{"formula": "F48 N16 S15 Se1", "sg": "Cm", "xc": "HSE06+D3", "formation energy per atom [eV per atom]": -0.83}
{"formula": "Os5 Pt1", "sg": "Cmmm", "xc": "r²SCAN", "volume per atom [Å3/atom]": 14.2}
{"formula": "In1 Se3 Y1", "sg": "R3m", "case": "(11-20) face", "xc": "r²SCAN+D4", "surface formation energy [J m⁻²]": 0.71}
{"formula": "P5 Tl1", "sg": "Pmc21", "xc": "r²SCAN", "high-frequency dielectric constant ε∞ (r2SCAN)": 10.11}
{"formula": "Cs8 F48 H8 Hg7 Mn1", "sg": "Cm", "xc": "r²SCAN", "remark": "the magnetic order is undecided", "net spin moment [μB/atom]": 0.04}
{"formula": "Al2 Ga4 O9", "sg": "P-3c1", "case": "pair: Al Ga", "xc": "a learned potential", "lowest energy to swap two atoms with a machine-learned force field (MLFF-optimized cells, not reoptimized by DFT) [eV]": 0.00, "E(lowest other ordering) − E(crystal) from an ML potential (ML-relaxed cells without DFT relaxation, smallest cells only unless clearly negative in another) [meV atom⁻¹]": -2}
{"formula": "Ni2 Sr1 Zn1", "sg": "Pmma", "case": "(0 0 1) face, treated as non-magnetic", "xc": "r²SCAN", "surface formation energy [J m⁻²]": 0.48}
{"formula": "Al1 C2 Si1 V4", "sg": "P-6m2", "xc": "r²SCAN", "formation energy per atom [eV per atom]": -0.59}
{"formula": "C3 Cr2 V2", "sg": "Cmcm", "case": "(1 3 1) face", "xc": "r²SCAN", "electron work function [eV]": 4.25}
{"formula": "Hf4NbN4", "sg": "I4/m", "xc": "r²SCAN", "crystal density [g/cm^3]": 12.67, "formation energy with respect to competing phases [meV atom⁻¹]": 49, "E_coh [eV per atom]": 7.33, "Fermi-level density of states [per eV per atom]": 0.31}
{"formula": "pyrochlore Lu2V2O7", "case": "(2 1 1) face, on: cation", "xc": "r²SCAN+U", "Ead of NH3 on a metal(loid) cation [eV]": -1.28}
{"formula": "γ-CuI", "xc": "r²SCAN+rVV10", "crystal density [g/cm^3]": 5.91, "E_coh [eV per atom]": 2.96, "experiment": "density 5.67 g/cm³ (cubic, 298 K), cohesive energy 2.65 eV per atom"}